Calculated properties

crystal & symmetry & method & remark & enthalpy of formation [eV/atom] \\
\hline
LiLaVAs$_{2}$ & Pmmm & PBEsol & - & -0.69 \\
HfWSi$_{4}$ & F222 & PBEsol & - & -0.46 \\
Ru$_{6}$GeAs & R-3m & PBEsol & - & 0.18 \\
WFe$_{2}$B$_{3}$ & Cmcm & LDA & doubtful: it includes the strain energy of another functional's geometry & -0.40 \\
Hg2P3 & C2/m & PBE & doubtful: it includes the strain energy of another functional's geometry & 0.10 \\
Zr$_{3}$Mg & Pm-3n & SevenNet-0 (machine-learned potential) & - & 0.05 \\
Ga$_{5}$InN$_{6}$ & Cm & PBE & doubtful: it includes the strain energy of another functional's geometry & -0.33 \\
InB$_{2}$N$_{3}$ & Cm & vdW-DF-cx & - & -0.60 \\